Calculated properties

When an O atom (neighbours Ga at 1.82 Å (which has 4 O), Ga at 1.83 Å (4 O), Zn at 2.11 Å (5 O); 2.65 Å from the defect) at an O vacancy (charge +2; the missing O was bonded to 3 Ga; nearest metals Ga at 2.3 Å, Ga at 2.3 Å, Ga at 2.6 Å, Ga at 2.8 Å and Ga at 3.5 Å) in amorphous gallium-zinc oxide (5:1 Ga:Zn) is calculated with r2SCAN with a full core hole (remark: such values missed their lab check; a learned potential made the glass), the change in oxygen K-edge X-ray absorption onset energy from that of the same atom without the defect is -0.69 eV and the ΔE_centroid (O K-edge XAS, relative to the same atom without the defect) is 0.11 eV. We ran CCSD(T)//ωB97X-D3(BJ) on the gas-phase dissociative electron attachment e⁻ + CuCp(NH3) → CuCp⁻ + NH3 (remark: not checked against measurements; a structure keeps a stray imaginary mode) and found that its E_th (thermochemical, 0 K) is 0.82 eV.